Calculations on CdBeSe2 (I-42d, #122) (temperature: 600, bands: hse06, carriers: electrons, doping: 19) with AMSET without the carriers' screening of phonons (r2SCAN's bands fitted to HSE06's, with spin-orbit coupling) yield a Seebeck coefficient calculated with AMSET at 600 K and an electron concentration of 10¹⁹ cm⁻³ of -187 uV/K, an AMSET power factor at 600 K and optimal electron doping of 3.7 μW/(cm K²), an AMSET power factor at 600 K and optimal electron doping along the most favourable axis of 4.0 μW/(cm K²), a thermoelectric power factor (PF) anisotropy ratio, best/worst axis, with electron doping optimised for the best axis (AMSET, T = 600 K) of 1.3 and a peak dimensionless figure of merit for electron carriers at 600 K with an assumed phonon thermal conductivity κ_ph of 0.19.